Relaxed structures from a DFT study of these cases:
- an O vacancy with added 2 F near the interface of SiO2 on the polar faces of Al0.25Ga0.75N
- an O vacancy near the interface of SiO2 on the polar faces of Al0.25Ga0.75N

They can include metastable forms and reference structures, such as a clean host or a free molecule. Learned potentials proposed many of the starting structures, and made any amorphous part.

A periodic cell (Al20F2Ga59H6N75O72Si33), relaxed in r2SCAN:
267
Lattice="11.4786 0 0 -0.4415 11.4701 0 0.8757 -0.6175 24.9292" pbc="T T T"
N 2.274 8.832 0.439
N 8.474 7.17 0.486
N 4.599 11.051 0.576
N 9.379 4.149 0.674
N 6.22 4.888 0.74
N 3.273 5.71 0.71
N 0.136 6.438 0.691
N 5.402 7.923 0.674
N 1.01 3.388 0.839
N 10.73 9.556 0.832
N 7.76 10.313 0.825
N 1.847 0.403 0.861
N 10.349 1.128 0.918
N 7.2 1.896 0.858
N 4.107 2.694 0.954
Ga 8.009 5.399 1.245
Ga 10.27 7.705 1.222
Ga 4.071 9.289 1.205
Ga 6.768 0.076 1.336
Ga 3.717 0.841 1.292
Ga 11.13 4.692 1.327
Ga 1.897 7.024 1.254
Ga 7.196 8.507 1.296
Al 1.025 10.057 1.276
Al 0.568 1.651 1.449
Ga 8.987 2.385 1.393
Ga 2.759 3.972 1.422
Al 4.996 6.167 1.368
Al 9.46 10.848 1.419
Ga 5.887 3.163 1.493
N 8.007 5.445 3.232
N 1.947 7.012 3.24
N 10.248 7.719 3.2
N 7.129 8.482 3.244
N 4.079 9.223 3.207
N 1.073 9.981 3.19
N 6.745 0.087 3.288
N 3.698 0.852 3.27
N 0.6 1.645 3.312
N 8.946 2.405 3.337
N 11.143 4.689 3.274
N 4.979 6.217 3.268
N 9.416 10.795 3.294
N 5.882 3.204 3.405
N 2.78 3.999 3.355
Ga 10.754 9.501 3.848
Ga 1.922 0.327 3.864
Ga 10.296 1.125 3.912
Ga 4.093 2.651 3.932
Ga 1.004 3.436 3.938
Ga 9.365 4.208 3.912
Al 6.29 4.975 3.911
Al 3.234 5.751 3.9
Ga 0.141 6.481 3.859
Ga 8.486 7.219 3.873
Al 5.393 7.987 3.855
Al 2.355 8.758 3.868
Ga 7.631 10.272 3.896
Ga 4.542 11.018 3.904
Ga 7.182 1.873 3.954
N 1.905 0.342 5.81
N 10.287 1.121 5.847
N 6.291 4.975 5.807
N 3.201 5.764 5.803
N 0.164 6.454 5.833
N 8.487 7.243 5.823
N 5.377 8.029 5.769
N 2.374 8.741 5.791
N 10.741 9.515 5.795
N 7.162 1.843 5.892
N 4.082 2.65 5.873
N 0.967 3.448 5.871
N 9.413 4.217 5.861
N 7.587 10.311 5.851
N 4.562 11.008 5.873
Ga 8.95 2.402 6.444
Ga 2.756 3.967 6.443
Al 11.155 4.705 6.436
Al 1.901 6.996 6.42
Ga 10.269 7.736 6.424
Al 4.101 9.254 6.449
Ga 1.029 10.028 6.439
Ga 9.394 10.788 6.416
Al 6.729 0.09 6.459
Ga 3.664 0.843 6.468
Ga 0.585 1.624 6.455
Ga 5.863 3.189 6.476
Ga 8.046 5.463 6.5
Ga 4.978 6.25 6.497
Ga 7.142 8.506 6.471
N 11.153 4.684 8.321
N 1.905 6.988 8.326
N 6.72 0.116 8.352
N 3.628 0.889 8.425
N 0.611 1.586 8.404
N 8.945 2.393 8.376
N 5.828 3.227 8.435
N 2.789 3.934 8.38
N 10.232 7.753 8.36
N 7.098 8.481 8.432
N 4.132 9.231 8.368
N 1.027 10.092 8.397
N 9.39 10.786 8.35
N 7.999 5.437 8.455
N 5.028 6.246 8.493
Ga 10.279 1.106 8.948
Al 4.079 2.678 8.939
Ga 0.096 6.483 8.927
Al 1.909 0.36 9.031
Ga 7.164 1.91 8.998
Ga 1.009 3.412 8.998
Ga 9.391 4.182 8.997
Ga 3.237 5.705 9.04
Ga 2.336 8.784 8.98
Ga 10.722 9.523 8.999
Ga 7.61 10.284 8.96
Ga 4.526 11.044 9.007
Al 6.285 4.949 9.129
Ga 8.476 7.237 9.076
Al 5.391 8.01 9.139
N 4.05 2.714 10.784
N 0.129 6.514 10.847
N 10.267 1.128 10.893
N 0.977 3.353 10.931
N 9.418 4.106 10.929
N 2.305 8.744 10.942
N 10.712 9.544 10.929
N 7.63 10.299 10.877
N 1.913 0.39 10.967
N 7.229 1.919 10.964
N 3.169 5.746 11.033
N 8.486 7.225 11.016
N 4.511 11.035 10.982
N 6.288 4.92 11.091
N 5.333 8.073 11.115
Al 1.841 6.993 11.238
Ga 3.726 0.962 11.439
Al 8.978 2.375 11.43
Ga 9.387 10.797 11.423
Ga 6.744 0.114 11.509
Al 0.547 1.605 11.495
Ga 11.194 4.709 11.486
Ga 5.778 3.081 11.592
Ga 0.998 10.056 11.625
Ga 2.725 3.904 11.654
Ga 8.126 5.412 11.664
Ga 10.277 7.759 11.699
Ga 7.191 8.54 11.652
Al 3.961 9.34 11.698
Ga 4.955 6.225 11.795
O 5.128 2.006 13.048
O 11.705 1.35 13.183
H 2.761 3.752 13.171
O 11.403 5.147 13.231
H 10.414 7.822 13.215
O 7.032 -0.011 13.274
F 9.239 2.094 13.267
O 3.241 9.691 13.259
F 0.567 10.06 13.346
O 8.703 5.198 13.372
O 7.588 8.955 13.406
O 5.026 6.037 13.619
O 9.16 11.096 13.671
Si 10.404 1.029 14.005
Si 7.568 10.435 14.009
Si 10.105 5.218 14.168
Si 5.261 2.196 14.667
O 3.262 7.577 14.782
Si 3.233 9.186 14.805
O 6.449 3.328 14.856
Si 4.204 6.284 14.99
O 10.197 3.912 15.13
O 3.788 2.604 15.206
O 3.102 5.112 15.243
O 10.137 6.492 15.192
O 4.662 9.722 15.312
O 5.635 0.882 15.511
O 10.599 1.433 15.53
O 7.129 10.54 15.56
O 1.209 3.173 15.689
Si 2.757 3.661 15.852
O 7.835 5.514 15.949
O 2.034 9.556 15.859
Si 11.121 2.944 16.009
Si 5.571 10.856 15.977
Si 7.19 4.003 16.14
O 5.158 6.483 16.329
Si 9.016 6.624 16.334
O 8.73 8.227 16.576
O 10.991 9.681 16.702
O 8.217 2.938 16.799
O 6.013 4.201 17.238
Si 1.068 9.407 17.161
O 3.01 3.74 17.427
Si 9.55 9.37 17.416
O 5.27 10.681 17.531
O 10.702 3.094 17.569
Si 5.674 5.72 17.693
O 9.555 6.131 17.78
O 8.631 10.681 17.754
O 1.134 7.949 17.931
Si 9.168 2.938 18.127
O 1.543 10.548 18.24
O 7.002 6.247 18.521
O 4.45 5.635 18.731
Si 3.191 4.61 18.758
O 9.076 1.557 18.933
O 9.975 8.875 18.906
O 1.901 5.558 18.966
Si 8.511 5.75 18.963
Si 5.551 -0.399 19.078
Si 8.591 0.03 19.1
O 8.662 4.135 19.112
O 4.59 0.908 19.209
Si 1.454 7.08 19.286
O 7.039 0.047 19.475
Si 1.792 -0.354 19.755
O 3.468 3.462 19.846
O 2.158 1.211 19.937
O 4.582 9.73 19.854
O 2.67 7.851 20.026
Si 3.637 1.881 20.113
Si 10.089 9.806 20.24
O 11.312 10.846 20.199
O 8.985 6.485 20.317
O 11.662 6.846 20.296
O 8.805 10.755 20.381
Si 3.358 9.13 20.742
O 2.277 10.33 20.819
Si 10.279 7.095 21.088
O 10.195 8.685 21.377
O 4.323 1.922 21.57
O 5.761 -0.256 22.098
O 3.669 8.668 22.276
Si 5.238 1.157 22.63
O 10.145 6.431 22.598
O 6.168 8.622 23.141
O 5.34 4.166 23.23
O 1.553 7.302 23.223
O 11.487 4.24 23.279
O 2.743 4.697 23.329
O 6.445 1.922 23.402
O 10.173 1.902 23.371
O 8.772 4.096 23.367
O 7.404 6.245 23.387
O 1.536 0.877 23.485
O 4.683 6.592 23.524
O 8.748 8.32 23.539
Si 2.684 8.378 23.549
Ga 6.003 10.355 23.521
O 8.187 -0.572 23.553
O 10.326 10.348 23.61
Ga 7.012 3.711 23.726
Ga 1.176 5.562 23.665
Si 8.962 6.735 23.672
O 1.975 9.856 23.659
O 4.119 0.636 23.763
Si 10.197 3.447 23.785
Si 4.194 5.064 23.836
Si 6.149 7.223 23.825
Ga 11.268 0.59 23.866
Si 2.695 -0.065 24.03
Si 8.852 9.848 23.98
H 1.916 2.76 24.742
H 11.553 9.032 24.74
H 8.032 1.254 24.762
H 5.078 2.131 24.871

A periodic cell (Al20F2Ga59H6N75O72Si33, charge +1, net moment 1 μB), relaxed in r2SCAN:
267
Lattice="11.4786 0 0 -0.4415 11.4701 0 0.8757 -0.6175 24.9292" pbc="T T T"
N 8.489 7.166 0.501
N 2.293 8.831 0.45
N 4.619 11.053 0.586
N 9.398 4.147 0.691
N 3.289 5.71 0.727
N 0.154 6.439 0.71
N 5.417 7.925 0.689
N 6.236 4.886 0.752
N 7.78 10.316 0.85
N 1.872 0.407 0.868
N 10.369 1.125 0.935
N 7.22 1.896 0.874
N 1.028 3.387 0.853
N 10.749 9.555 0.851
N 4.127 2.69 0.958
Ga 10.287 7.704 1.236
Ga 4.088 9.291 1.213
Ga 6.786 0.075 1.347
Ga 3.738 0.84 1.3
Ga 11.149 4.692 1.34
Ga 8.026 5.397 1.255
Ga 1.915 7.026 1.267
Ga 7.214 8.507 1.308
Al 1.047 10.059 1.281
Ga 9.009 2.383 1.407
Ga 2.78 3.969 1.428
Al 5.015 6.167 1.377
Al 9.482 10.847 1.438
Al 0.589 1.649 1.46
Ga 5.905 3.163 1.502
N 8.032 5.444 3.247
N 10.271 7.718 3.221
N 4.102 9.221 3.223
N 1.098 9.981 3.205
N 6.769 0.083 3.306
N 3.72 0.85 3.282
N 0.623 1.642 3.328
N 11.167 4.687 3.291
N 5.004 6.215 3.281
N 1.969 7.011 3.261
N 7.157 8.477 3.262
N 9.443 10.791 3.316
N 8.972 2.401 3.357
N 5.905 3.203 3.419
N 2.803 3.995 3.367
Ga 1.946 0.325 3.874
Ga 10.322 1.12 3.929
Ga 4.115 2.647 3.936
Ga 1.026 3.434 3.948
Ga 9.388 4.208 3.921
Al 6.318 4.976 3.919
Al 3.26 5.748 3.905
Ga 0.162 6.479 3.872
Ga 8.512 7.215 3.893
Al 5.42 7.985 3.862
Al 2.378 8.758 3.881
Ga 10.781 9.498 3.862
Ga 7.659 10.267 3.907
Ga 4.564 11.016 3.908
Ga 7.205 1.869 3.961
N 1.933 0.341 5.829
N 6.329 4.978 5.822
N 3.234 5.76 5.814
N 5.411 8.025 5.781
N 2.4 8.741 5.817
N 10.775 9.512 5.819
N 10.317 1.111 5.875
N 7.187 1.837 5.907
N 4.106 2.644 5.883
N 0.991 3.445 5.889
N 9.441 4.214 5.875
N 0.186 6.452 5.856
N 8.522 7.236 5.855
N 7.621 10.3 5.872
N 4.584 11.006 5.882
Ga 8.979 2.404 6.438
Ga 2.784 3.963 6.442
Al 1.928 6.985 6.419
Al 4.138 9.252 6.448
Ga 9.427 10.775 6.438
Al 6.754 0.075 6.452
Ga 3.691 0.84 6.479
Ga 0.616 1.622 6.47
Ga 5.886 3.192 6.463
Al 11.178 4.701 6.45
Ga 8.084 5.455 6.529
Ga 5.012 6.248 6.501
Ga 10.301 7.74 6.451
Ga 7.174 8.495 6.486
Ga 1.056 10.034 6.455
N 6.742 0.086 8.349
N 11.176 4.679 8.343
N 1.935 6.967 8.33
N 0.642 1.586 8.434
N 8.97 2.39 8.375
N 5.853 3.235 8.422
N 2.822 3.929 8.383
N 10.275 7.771 8.407
N 4.178 9.227 8.371
N 1.067 10.106 8.438
N 9.432 10.763 8.39
N 3.656 0.888 8.454
N 8.053 5.424 8.503
N 5.071 6.244 8.511
N 7.136 8.464 8.461
Ga 10.29 1.106 8.938
Ga 7.193 1.899 8.917
Al 4.115 2.679 8.942
Ga 0.124 6.477 8.931
Ga 2.381 8.768 8.92
Ga 1.044 3.419 8.994
Ga 3.283 5.691 9.028
Ga 7.638 10.269 8.962
Ga 4.544 11.039 9.02
Al 1.943 0.377 9.067
Ga 9.432 4.145 9.058
Al 6.327 4.941 9.138
Ga 8.52 7.232 9.111
Ga 10.783 9.528 9.06
Al 5.427 8.007 9.154
N 10.311 1.099 10.85
N 6.924 1.807 10.815
N 4.066 2.736 10.786
N 1.015 3.369 10.936
N 0.173 6.542 10.861
N 2.357 8.71 10.862
N 7.666 10.277 10.891
N 9.518 4.085 10.993
N 3.221 5.739 11.03
N 4.481 11.009 11.017
N 1.947 0.422 11.099
N 6.339 4.918 11.116
N 8.546 7.226 11.059
N 10.823 9.577 11.078
Al 1.898 6.978 11.187
N 5.356 8.087 11.166
Ga 9.404 10.809 11.405
Ga 6.742 0.04 11.518
Ga 3.804 1.015 11.54
Al 0.556 1.643 11.489
Ga 11.28 4.766 11.511
Ga 5.778 3.118 11.633
Ga 1.172 10.046 11.625
Ga 2.76 3.919 11.657
Ga 8.185 5.381 11.686
Ga 7.237 8.527 11.706
Al 3.934 9.328 11.68
Ga 4.998 6.226 11.813
Ga 10.327 7.749 11.766
Al 9.538 2.453 11.894
O 11.036 1.879 13.047
F 8.272 2.274 12.95
O 5.056 1.99 13.053
O 2.678 9.743 13.124
H 2.77 3.765 13.175
O 6.905 -0.122 13.28
O 11.455 5.159 13.27
H 10.557 7.849 13.28
O 8.756 5.298 13.39
O 7.674 8.967 13.443
O 5.047 6.046 13.635
O 9.51 -0.273 13.785
F 0.561 -0.271 13.893
Si 7.519 10.442 14.058
Si 10.784 0.692 14.174
Si 10.142 5.193 14.196
O 3.325 7.703 14.607
Si 5.202 2.282 14.669
Si 3.024 9.279 14.699
O 6.349 3.447 14.791
O 4.405 10.065 14.916
O 10.137 3.796 15.034
Si 4.194 6.371 14.969
O 3.719 2.699 15.167
O 3.055 5.239 15.235
O 10.204 6.413 15.276
O 5.639 1.028 15.572
O 10.85 1.35 15.615
O 6.934 10.482 15.57
O 1.17 3.308 15.665
Si 2.717 3.777 15.836
O 1.916 9.528 15.843
O 7.799 5.566 15.906
Si 5.385 10.925 15.874
Si 11.108 2.948 15.993
Si 7.12 4.074 16.084
O 5.089 6.601 16.339
Si 9.004 6.621 16.328
O 8.708 8.227 16.499
O 10.947 9.667 16.649
O 8.13 2.986 16.728
O 5.938 4.285 17.175
Si 0.991 9.388 17.187
O 2.98 3.81 17.403
Si 9.504 9.367 17.358
O 4.898 10.571 17.361
O 10.611 3.139 17.525
O 8.625 10.71 17.616
Si 5.603 5.787 17.686
O 9.488 6.161 17.799
O 1.075 7.928 17.927
Si 9.069 2.969 18.064
O 1.46 10.535 18.252
O 6.934 6.295 18.51
O 4.389 5.669 18.732
O 8.953 1.569 18.834
Si 3.142 4.628 18.769
Si 5.393 -0.447 18.918
Si 8.501 0.029 18.944
O 9.905 8.893 18.856
O 1.833 5.547 19.003
Si 8.43 5.767 18.962
O 6.924 -0.039 19.149
O 4.501 0.897 19.122
O 8.556 4.146 19.067
Si 1.388 7.072 19.301
Si 1.707 -0.364 19.776
O 3.421 3.443 19.817
O 4.482 9.732 19.8
O 2.106 1.193 19.957
O 2.61 7.837 20.026
Si 3.595 1.861 20.085
Si 9.973 9.829 20.195
O 11.214 10.853 20.195
O 8.909 6.47 20.328
O 11.582 6.89 20.292
O 8.676 10.774 20.255
Si 3.294 9.123 20.732
O 2.186 10.299 20.828
Si 10.195 7.116 21.084
O 10.04 8.71 21.337
O 4.34 1.891 21.513
O 5.794 -0.26 22.079
O 3.657 8.667 22.254
Si 5.251 1.152 22.599
O 10.121 6.453 22.591
O 5.348 4.172 23.241
O 1.561 7.304 23.237
O 6.158 8.627 23.155
O 11.486 4.26 23.29
O 2.751 4.694 23.348
O 6.45 1.926 23.38
O 10.192 1.903 23.389
O 8.783 4.099 23.387
O 7.402 6.242 23.402
O 1.549 0.874 23.497
O 4.681 6.599 23.541
Ga 6.021 10.364 23.519
O 8.206 -0.571 23.572
O 8.736 8.318 23.58
Si 2.7 8.375 23.553
O 10.342 10.339 23.624
O 4.134 0.637 23.74
Ga 7.02 3.71 23.729
Ga 1.188 5.566 23.679
Si 8.958 6.731 23.69
O 1.997 9.854 23.677
Si 10.209 3.45 23.8
Si 6.152 7.227 23.838
Ga 11.283 0.584 23.88
Si 4.203 5.066 23.85
Si 2.715 -0.063 24.034
Si 8.867 9.848 24.004
H 8.058 1.253 24.777
H 1.933 2.758 24.756
H 11.57 9.03 24.758
H 5.098 2.119 24.873

A periodic cell (Al20F2Ga59H6N75O72Si33, charge +1, net moment 1 μB), relaxed in r2SCAN:
267
Lattice="11.4786 0 0 -0.4415 11.4701 0 0.8757 -0.6175 24.9292" pbc="T T T"
N 2.289 8.83 0.448
N 8.486 7.169 0.501
N 4.617 11.051 0.589
N 9.393 4.148 0.687
N 6.233 4.889 0.746
N 3.286 5.708 0.724
N 0.149 6.439 0.704
N 5.413 7.925 0.687
N 10.745 9.557 0.848
N 7.778 10.316 0.842
N 1.87 0.406 0.864
N 10.366 1.123 0.929
N 7.215 1.897 0.866
N 4.12 2.688 0.946
N 1.023 3.387 0.85
Ga 10.284 7.707 1.235
Ga 4.083 9.289 1.219
Ga 3.734 0.839 1.308
Ga 11.144 4.694 1.34
Ga 8.025 5.4 1.26
Ga 1.908 7.025 1.268
Ga 7.211 8.51 1.311
Al 1.041 10.059 1.285
Ga 6.787 0.076 1.351
Ga 9.006 2.384 1.404
Ga 2.773 3.967 1.431
Al 5.01 6.17 1.38
Al 9.477 10.848 1.44
Al 0.584 1.649 1.457
Ga 5.898 3.163 1.494
N 8.025 5.452 3.246
N 10.265 7.726 3.216
N 4.095 9.228 3.222
N 1.091 9.987 3.204
N 6.765 0.089 3.303
N 3.715 0.856 3.281
N 0.617 1.647 3.323
N 8.965 2.407 3.349
N 11.161 4.694 3.288
N 4.997 6.222 3.279
N 1.962 7.018 3.256
N 7.149 8.488 3.26
N 9.435 10.797 3.314
N 5.898 3.208 3.408
N 2.797 4 3.364
Ga 1.939 0.331 3.879
Ga 10.315 1.127 3.93
Ga 4.111 2.654 3.94
Ga 1.019 3.438 3.947
Ga 9.382 4.213 3.921
Al 6.308 4.98 3.917
Al 3.252 5.755 3.906
Ga 0.155 6.488 3.873
Ga 8.506 7.227 3.892
Al 5.413 7.993 3.867
Al 2.371 8.765 3.884
Ga 10.773 9.506 3.867
Ga 7.653 10.276 3.917
Ga 4.561 11.023 3.915
Ga 7.2 1.876 3.962
N 1.925 0.351 5.828
N 6.312 4.987 5.814
N 3.221 5.772 5.811
N 8.514 7.26 5.849
N 5.402 8.039 5.782
N 2.391 8.752 5.815
N 10.764 9.527 5.819
N 10.307 1.124 5.868
N 7.179 1.849 5.902
N 4.101 2.656 5.88
N 0.982 3.456 5.883
N 9.429 4.227 5.871
N 0.175 6.469 5.851
N 7.614 10.319 5.877
N 4.583 11.018 5.883
Ga 8.969 2.411 6.449
Ga 2.775 3.974 6.443
Al 11.17 4.717 6.443
Al 1.916 6.999 6.423
Al 6.749 0.095 6.473
Ga 3.686 0.85 6.48
Ga 0.604 1.632 6.474
Ga 5.882 3.199 6.474
Ga 8.066 5.478 6.506
Ga 4.999 6.261 6.5
Ga 10.293 7.759 6.461
Ga 7.163 8.518 6.495
Al 4.128 9.267 6.455
Ga 1.045 10.044 6.463
Ga 9.42 10.794 6.453
N 11.169 4.7 8.331
N 1.918 6.983 8.331
N 6.741 0.114 8.368
N 3.655 0.901 8.441
N 0.634 1.594 8.425
N 8.963 2.404 8.376
N 5.846 3.246 8.428
N 2.806 3.943 8.379
N 10.266 7.796 8.416
N 4.164 9.246 8.375
N 1.053 10.114 8.436
N 9.428 10.791 8.396
N 8.024 5.466 8.464
N 5.051 6.264 8.501
N 7.123 8.496 8.465
Al 4.103 2.692 8.936
Ga 0.112 6.491 8.946
Ga 2.368 8.782 8.933
Ga 10.293 1.126 8.985
Ga 7.179 1.918 8.989
Ga 1.028 3.421 8.997
Ga 9.404 4.192 8.998
Ga 3.265 5.707 9.031
Ga 7.644 10.301 8.995
Ga 4.544 11.057 9.034
Al 1.942 0.387 9.064
Al 6.309 4.964 9.122
Ga 8.505 7.261 9.105
Ga 10.767 9.56 9.093
Al 5.411 8.025 9.157
N 4.064 2.752 10.777
N 10.269 1.165 10.907
N 7.211 1.923 10.922
N 0.991 3.366 10.927
N 9.433 4.127 10.918
N 0.14 6.527 10.878
N 2.344 8.716 10.875
N 7.675 10.316 10.911
N 1.957 0.423 11.032
N 3.198 5.75 11.025
N 4.512 11.041 11.024
N 6.317 4.94 11.087
N 8.524 7.264 11.052
N 10.804 9.613 11.102
Al 1.868 6.982 11.209
N 5.338 8.097 11.159
Ga 6.768 0.135 11.518
Ga 3.789 1.025 11.532
Al 0.527 1.635 11.53
Al 8.951 2.396 11.518
Ga 11.201 4.703 11.491
Ga 9.397 10.874 11.545
Ga 5.806 3.092 11.566
Ga 2.739 3.922 11.639
Ga 1.162 10.075 11.608
Ga 8.143 5.436 11.659
Ga 7.208 8.572 11.692
Al 3.934 9.355 11.685
Ga 4.976 6.23 11.801
Ga 10.31 7.77 11.77
O 5.061 1.944 13.007
O 2.726 9.751 13.138
O 11.685 1.387 13.196
F 8.893 2.297 13.176
H 2.733 3.78 13.161
O 11.436 5.087 13.243
O 7.007 -0.019 13.282
H 10.509 7.836 13.289
O 8.761 5.254 13.354
O 7.596 8.969 13.441
O 5.043 5.971 13.614
O 9.161 11.094 13.692
Si 7.561 10.462 14.037
Si 10.988 0.428 14.247
Si 10.142 5.099 14.19
F 11.547 10.651 14.302
Si 5.21 2.223 14.625
O 3.328 7.645 14.55
O 6.392 3.356 14.75
Si 3.069 9.227 14.693
Si 4.185 6.311 14.941
O 4.484 9.954 14.92
O 3.739 2.679 15.118
O 10.164 3.736 15.055
O 3.03 5.196 15.222
O 10.203 6.35 15.239
O 5.594 0.963 15.545
O 10.836 1.222 15.63
O 6.992 10.507 15.558
O 1.18 3.204 15.656
Si 2.71 3.718 15.806
O 7.82 5.487 15.87
O 1.99 9.443 15.876
Si 5.423 10.877 15.861
Si 11.116 2.818 15.967
Si 7.141 3.99 16.052
O 5.091 6.541 16.308
Si 9.016 6.55 16.306
O 8.723 8.156 16.493
O 8.139 2.912 16.724
O 10.979 9.57 16.699
O 5.945 4.22 17.125
Si 1.036 9.313 17.195
O 2.988 3.758 17.374
Si 9.521 9.281 17.371
O 4.946 10.52 17.354
O 10.629 3.033 17.508
Si 5.621 5.72 17.645
O 8.644 10.626 17.634
O 9.509 6.084 17.773
Si 9.091 2.889 18.049
O 1.115 7.863 17.953
O 1.506 10.472 18.246
O 6.958 6.215 18.474
Si 3.163 4.571 18.738
O 4.412 5.608 18.7
O 8.96 1.498 18.835
Si 8.454 5.692 18.941
O 9.889 8.796 18.875
Si 4.973 10.967 18.91
Si 8.517 -0.042 18.951
O 1.862 5.485 19.014
O 4.518 0.84 19.111
O 8.586 4.073 19.054
O 6.941 -0.106 19.172
Si 1.415 7.006 19.322
Si 1.717 -0.42 19.757
O 3.446 3.387 19.784
O 4.488 9.688 19.807
O 2.109 1.14 19.929
Si 3.596 1.807 20.05
O 2.629 7.773 20.066
Si 9.983 9.76 20.192
O 11.223 10.785 20.159
O 8.931 6.4 20.309
O 11.605 6.817 20.308
O 8.691 10.71 20.27
Si 3.299 9.081 20.738
O 2.189 10.255 20.827
Si 10.206 7.057 21.075
O 10.069 8.651 21.342
O 4.315 1.844 21.494
O 5.841 -0.258 22.082
O 3.664 8.668 22.276
Si 5.234 1.138 22.584
O 10.116 6.42 22.596
O 5.342 4.147 23.24
O 1.562 7.294 23.233
O 6.158 8.618 23.152
O 11.493 4.241 23.287
O 2.75 4.682 23.347
O 6.425 1.941 23.351
O 10.187 1.894 23.391
O 8.786 4.085 23.371
O 7.404 6.23 23.407
O 1.552 0.875 23.494
O 4.698 6.573 23.527
Ga 6.019 10.348 23.545
O 8.201 -0.573 23.569
O 8.734 8.315 23.57
Si 2.688 8.373 23.558
O 10.338 10.336 23.608
O 4.141 0.597 23.723
Ga 7.031 3.74 23.73
Ga 1.184 5.557 23.676
Si 8.961 6.731 23.691
O 1.974 9.847 23.675
Si 10.211 3.441 23.797
Si 6.155 7.22 23.839
Ga 11.284 0.578 23.875
Si 4.197 5.055 23.855
Si 2.707 -0.074 24.032
Si 8.867 9.845 23.996
H 8.066 1.248 24.769
H 1.926 2.762 24.754
H 11.565 9.035 24.755
H 5.079 2.119 24.862
